Simulation summary

PBEsol run on In₅AlAs₆ [Cm, monoclinic], +1% [010] uniaxial strain finished: longest In bond length in the first coordination shell = 2.655 Å, mean transverse normal strain = -0.296 %
r²SCAN run on ScCu2InO4 [C2/m], -1.5% uniaxial strain along [001] finished: longest In bond length in the first coordination shell = 2.181 Å, mean transverse normal strain = 0.373 %
r2SCAN+D3(BJ) run on ordered In₀.₅Ga₀.₅S₀.₁₂₅Se₀.₈₇₅ [Pm, monoclinic], -1.2% [010] uniaxial strain finished: longest In bond length in the first coordination shell = 2.616 Å, mean transverse normal strain = 0.300 %
r²SCAN run on In₃Sc₂Y₃N₈ [Cm, monoclinic], under biaxial strain of +2% in the (010) plane finished: longest In bond length in the first coordination shell = 2.469 Å, strain along the (010) plane normal = -0.996 %
PBE run on ordered Sc₀.₆In₀.₂Al₀.₂N [Imm2, orthorhombic] finished: longest In bond length in the first coordination shell = 2.317 Å
PBE+D3(BJ) run on InCuBr₄ [C2/m, monoclinic], at 0.5 gigapascals finished: longest In bond length in the first coordination shell = 2.749 Å, volume strain ε_V = -2.404 %
PBE run on In4NPAs2 [Pm], -1.2% uniaxial strain along [010] finished: longest In bond length in the first coordination shell = 2.644 Å, mean transverse normal strain = 0.315 %
r²SCAN run on YGaIn₂N₄ [Pm, monoclinic], -2% [001] uniaxial strain finished: longest In bond length in the first coordination shell = 2.181 Å, mean transverse normal strain = 0.772 %
PBE+D3(BJ) run on InS [C2/m, monoclinic], under biaxial strain of +2% in the (010) plane finished: longest In bond length in the first coordination shell = 2.817 Å, strain along the (010) plane normal = -1.230 %
PBE run on ScIn2GaN4 [Cmmm], -1.2% biaxial strain in the (001) plane finished: longest In bond length in the first coordination shell = 2.328 Å, strain along the (001) plane normal = 1.115 %